Calculated properties

crystal	space group	functional	Eg^dir − Eg (DD-r2SCANH) [eV]
NaLi2AsO4	I-42m	DD-r²SCANH with spin-orbit coupling	0.15